Computed values

r2SCAN shifted to the HSE06 gap predicts that SrZnF4 (P21/c) has an onset of direct absorption at 1 per μm of 8.15 eV, a theoretical onset above band gap of 1.00 eV, an onset of direct absorption at 10 per μm of 8.71 eV, a direct absorption at 589 nm of 0.00 per μm and an efficiency of an ideal solar cell 0.5 μm thick by direct absorption of 0.0 %. r2SCAN+rVV10 shifted to the HSE06 gap gives OsCs2O2Br4 (I4/mmm) an onset of direct absorption at 1 per μm of 3.81 eV, a theoretical onset above band gap of 1.00 eV, an onset of direct absorption at 10 per μm of 4.10 eV, a direct absorption at 589 nm of 0.00 per μm and an efficiency of an ideal solar cell 0.5 μm thick by direct absorption of 1.3 %. r2SCAN shifted to the HSE06 gap gives Na5PaO5 (C2/m) an onset of direct absorption at 1 per μm of 4.58 eV, a theoretical onset above band gap of 0.56 eV, an onset of direct absorption at 10 per μm of 5.52 eV, a direct absorption at 589 nm of 0.00 per μm and an efficiency of an ideal solar cell 0.5 μm thick by direct absorption of 0.0 %. r2SCAN shifted to the HSE06 gap gives CuAgRb2F8 (Immm) an onset of direct absorption at 1 per μm of 4.18 eV, a theoretical onset above band gap of 0.33 eV, an onset of direct absorption at 10 per μm of 4.93 eV, a direct absorption at 589 nm of 0.00 per μm and an efficiency of an ideal solar cell 0.5 μm thick by direct absorption of 0.0 %. r2SCAN shifted to the HSE06 gap gives KSbBr2F4 (P42/m) an onset of direct absorption at 1 per μm of 4.72 eV, a theoretical onset above band gap of 0.59 eV, an onset of direct absorption at 10 per μm of 5.69 eV, a direct absorption at 589 nm of 0.00 per μm and an efficiency of an ideal solar cell 0.5 μm thick by direct absorption of 0.0 %. r2SCAN shifted to the HSE06 gap + SOC gives BiAsO3 (P21/c) an onset of direct absorption at 1 per μm of 3.09 eV, a theoretical onset above band gap of 0.08 eV, an onset of direct absorption at 10 per μm of 3.55 eV, a direct absorption at 589 nm of 0.00 per μm and an efficiency of an ideal solar cell 0.5 μm thick by direct absorption of 3.4 %. r2SCAN shifted to the HSE06 gap predicts that GaScAg2S4 (I-4) has an onset of direct absorption at 1 per μm of 3.15 eV, a theoretical onset above band gap of 0.18 eV, an onset of direct absorption at 10 per μm of 3.35 eV, a direct absorption at 589 nm of 0.00 per μm and an efficiency of an ideal solar cell 0.5 μm thick by direct absorption of 2.9 %. r2SCAN+rVV10 shifted to the HSE06 gap predicts that AuRbBr2 (R-3m) has an onset of direct absorption at 1 per μm of 5.04 eV, a theoretical onset above band gap of 0.56 eV, an onset of direct absorption at 10 per μm of 5.65 eV, a direct absorption at 589 nm of 0.00 per μm and an efficiency of an ideal solar cell 0.5 μm thick by direct absorption of 0.0 %. r2SCAN shifted to the HSE06 gap gives Cu2RbH3Se2O10 (C2/m) an onset of direct absorption at 1 per μm of 4.24 eV, a theoretical onset above band gap of 0.10 eV, an onset of direct absorption at 10 per μm of 4.27 eV, a direct absorption at 589 nm of 0.00 per μm and an efficiency of an ideal solar cell 0.5 μm thick by direct absorption of 0.0 %. r2SCAN shifted to the HSE06 gap gives WTe3O12 (P-1) an onset of direct absorption at 1 per μm of 3.87 eV, a theoretical onset above band gap of 0.36 eV, an onset of direct absorption at 10 per μm of 4.17 eV, a direct absorption at 589 nm of 0.00 per μm and an efficiency of an ideal solar cell 0.5 μm thick by direct absorption of 0.3 %. r2SCAN shifted to the HSE06 gap gives Na3EuC3O9 (Ama2) an onset of direct absorption at 1 per μm of 2.84 eV, a theoretical onset above band gap of 0.05 eV, an onset of direct absorption at 10 per μm of 2.91 eV, a direct absorption at 589 nm of 0.00 per μm and an efficiency of an ideal solar cell 0.5 μm thick by direct absorption of 6.2 %. r2SCAN+rVV10 shifted to the HSE06 gap gives K2PCl5 (I4mm) an onset of direct absorption at 1 per μm of 4.10 eV, a theoretical onset above band gap of 0.28 eV, an onset of direct absorption at 10 per μm of 4.15 eV, a direct absorption at 589 nm of 0.00 per μm and an efficiency of an ideal solar cell 0.5 μm thick by direct absorption of 0.0 %. r2SCAN+rVV10 shifted to the HSE06 gap gives TaBaKS4 (P21/m) an onset of direct absorption at 1 per μm of 3.75 eV, a theoretical onset above band gap of 0.27 eV, an onset of direct absorption at 10 per μm of 3.93 eV, a direct absorption at 589 nm of 0.00 per μm and an efficiency of an ideal solar cell 0.5 μm thick by direct absorption of 0.5 %. r2SCAN+U shifted to the HSE06 gap gives V2Co2SrO8 (I41cd) an onset of direct absorption at 1 per μm of 3.77 eV, a theoretical onset above band gap of 0.04 eV, an onset of direct absorption at 10 per μm of 3.90 eV, a direct absorption at 589 nm of 0.00 per μm and an efficiency of an ideal solar cell 0.5 μm thick by direct absorption of 0.4 %. r2SCAN+rVV10 shifted to the HSE06 gap gives C14H14F3NO2 (P-1) an onset of direct absorption at 1 per μm of 5.29 eV, a theoretical onset above band gap of 0.00 eV, an onset of direct absorption at 10 per μm of 5.55 eV, a direct absorption at 589 nm of 0.00 per μm and an efficiency of an ideal solar cell 0.5 μm thick by direct absorption of 0.0 %. r2SCAN+rVV10 shifted to the HSE06 gap gives HfPbBr6 (C2/m) an onset of direct absorption at 1 per μm of 3.74 eV, a theoretical onset above band gap of 0.00 eV, an onset of direct absorption at 10 per μm of 3.85 eV, a direct absorption at 589 nm of 0.00 per μm and an efficiency of an ideal solar cell 0.5 μm thick by direct absorption of 0.4 %. r2SCAN shifted to the HSE06 gap gives ZnAcCsO3 (P21/m) an onset of direct absorption at 1 per μm of 3.95 eV, a theoretical onset above band gap of 0.39 eV, an onset of direct absorption at 10 per μm of 4.81 eV, a direct absorption at 589 nm of 0.00 per μm and an efficiency of an ideal solar cell 0.5 μm thick by direct absorption of 0.1 %. r2SCAN shifted to the HSE06 gap predicts that WLi6O6 (R-3) has an onset of direct absorption at 1 per μm of 5.07 eV, a theoretical onset above band gap of 0.10 eV, an onset of direct absorption at 10 per μm of 5.32 eV, a direct absorption at 589 nm of 0.00 per μm and an efficiency of an ideal solar cell 0.5 μm thick by direct absorption of 0.0 %. r2SCAN+rVV10 shifted to the HSE06 gap predicts that TiN3Cl3 (P-1) has an onset of direct absorption at 1 per μm of 3.62 eV, a theoretical onset above band gap of 0.06 eV, an onset of direct absorption at 10 per μm of 3.72 eV, a direct absorption at 589 nm of 0.00 per μm and an efficiency of an ideal solar cell 0.5 μm thick by direct absorption of 0.8 %. r2SCAN+rVV10 shifted to the HSE06 gap gives SnBeK2Cl6 (R3) an onset of direct absorption at 1 per μm of 5.10 eV, a theoretical onset above band gap of 0.09 eV, an onset of direct absorption at 10 per μm of 5.12 eV, a direct absorption at 589 nm of 0.00 per μm and an efficiency of an ideal solar cell 0.5 μm thick by direct absorption of 0.0 %. r2SCAN shifted to the HSE06 gap gives Cs2TiP4O13 (P-1) an onset of direct absorption at 1 per μm of 4.59 eV, a theoretical onset above band gap of 0.04 eV, an onset of direct absorption at 10 per μm of 4.70 eV, a direct absorption at 589 nm of 0.00 per μm and an efficiency of an ideal solar cell 0.5 μm thick by direct absorption of 0.0 %. r2SCAN shifted to the HSE06 gap gives InCdCsF6 (Imma) an onset of direct absorption at 1 per μm of 6.67 eV, a theoretical onset above band gap of 1.27 eV, an onset of direct absorption at 10 per μm of 7.33 eV, a direct absorption at 589 nm of 0.00 per μm and an efficiency of an ideal solar cell 0.5 μm thick by direct absorption of 0.0 %. r2SCAN+rVV10 shifted to the HSE06 gap predicts that ScLa3K4S8 (R-3m) has an onset of direct absorption at 1 per μm of 3.42 eV, a theoretical onset above band gap of 0.30 eV, an onset of direct absorption at 10 per μm of 3.67 eV, a direct absorption at 589 nm of 0.00 per μm and an efficiency of an ideal solar cell 0.5 μm thick by direct absorption of 1.7 %. r2SCAN+rVV10 shifted to the HSE06 gap gives SmNd2K3Se6 (C2/m) (remark: 4f levels left out) an onset of direct absorption at 1 per μm of 3.25 eV, a theoretical onset above band gap of 0.62 eV, an onset of direct absorption at 10 per μm of 3.37 eV, a direct absorption at 589 nm of 0.00 per μm and an efficiency of an ideal solar cell 0.5 μm thick by direct absorption of 2.0 %. r2SCAN+rVV10 shifted to the HSE06 gap gives Na2SnGeBr6 (R3) an onset of direct absorption at 1 per μm of 3.19 eV, a theoretical onset above band gap of 0.04 eV, an onset of direct absorption at 10 per μm of 3.61 eV, a direct absorption at 589 nm of 0.00 per μm and an efficiency of an ideal solar cell 0.5 μm thick by direct absorption of 2.8 %. r2SCAN+rVV10 shifted to the HSE06 gap gives LaHAt2 (P63/mmc) an onset of direct absorption at 1 per μm of 3.65 eV, a theoretical onset above band gap of 0.14 eV, an onset of direct absorption at 10 per μm of 3.89 eV, a direct absorption at 589 nm of 0.00 per μm and an efficiency of an ideal solar cell 0.5 μm thick by direct absorption of 0.7 %. r2SCAN+U+rVV10 shifted to the HSE06 gap gives NiLaCsBr6 (P312) an onset of direct absorption at 1 per μm of 4.10 eV, a theoretical onset above band gap of 0.19 eV, an onset of direct absorption at 10 per μm of 4.17 eV, a direct absorption at 589 nm of 0.00 per μm and an efficiency of an ideal solar cell 0.5 μm thick by direct absorption of 0.0 %. r2SCAN+rVV10 shifted to the HSE06 gap predicts that CdCa2Cs3Br9 (P-3m1) has an onset of direct absorption at 1 per μm of 4.90 eV, a theoretical onset above band gap of 0.31 eV, an onset of direct absorption at 10 per μm of 5.26 eV, a direct absorption at 589 nm of 0.00 per μm and an efficiency of an ideal solar cell 0.5 μm thick by direct absorption of 0.0 %. r2SCAN shifted to the HSE06 gap predicts that LaVO4 (P21/c) has an onset of direct absorption at 1 per μm of 5.25 eV, a theoretical onset above band gap of 0.10 eV, an onset of direct absorption at 10 per μm of 5.43 eV, a direct absorption at 589 nm of 0.00 per μm and an efficiency of an ideal solar cell 0.5 μm thick by direct absorption of 0.0 %. r2SCAN shifted to the HSE06 gap gives Ga10Pb3GeO20 (C2/m) an onset of direct absorption at 1 per μm of 4.68 eV, a theoretical onset above band gap of 0.34 eV, an onset of direct absorption at 10 per μm of 5.12 eV, a direct absorption at 589 nm of 0.00 per μm and an efficiency of an ideal solar cell 0.5 μm thick by direct absorption of 0.0 %. r2SCAN+rVV10 shifted to the HSE06 gap predicts that Gd2H2IBr3 (P3m1) has an onset of direct absorption at 1 per μm of 4.38 eV, a theoretical onset above band gap of 0.23 eV, an onset of direct absorption at 10 per μm of 5.02 eV, a direct absorption at 589 nm of 0.00 per μm and an efficiency of an ideal solar cell 0.5 μm thick by direct absorption of 0.0 %. r2SCAN shifted to the HSE06 gap predicts that Sr4Li2Si4ON8 (P4/mnc) has an onset of direct absorption at 1 per μm of 4.59 eV, a theoretical onset above band gap of 0.92 eV, an onset of direct absorption at 10 per μm of 5.41 eV, a direct absorption at 589 nm of 0.00 per μm and an efficiency of an ideal solar cell 0.5 μm thick by direct absorption of 0.0 %.